First-principles data

* o-HfO₂ (space group #29), Zr_Hf–La_Hf pair: r2SCAN (remark: the host may rearrange around La_Hf–Zr_Hf(+2); the host may rearrange around La_Hf(+2)) binding energy Eb (isolated defects minus complex) for La_Hf²⁺ + Zr_Hf⁰ ⇌ (La_Hf–Zr_Hf)²⁺ -0.04 eV
* monoclinic O₂Zr, Mg_Zr–Ge_Zr pair: HSE06 binding energy Eb (isolated defects minus complex) for Ge_Zr⁰ + Mg_Zr²⁻ ⇌ (Ge_Zr–Mg_Zr)²⁻ 0.23 eV, binding energy Eb (isolated defects minus complex) for Ge_Zr²⁻ + Mg_Zr²⁻ ⇌ (Ge_Zr–Mg_Zr)⁴⁻ -0.37 eV